DFT results

[MACE-MPA-0+D3(BJ) (machine-learned potential)] sodium antimonate (NaSbO3) (P4/mbm, No. 127) (remark: without LO-TO splitting): top zone-centre optical mode = 775 cm-1